Zn4Sb2O9 [P-3c1], carriers: electrons by HSE06 with spin-orbit coupling where it matters, at 300 K => density-of-states mass of the electrons in HSE06 0.26 mₑ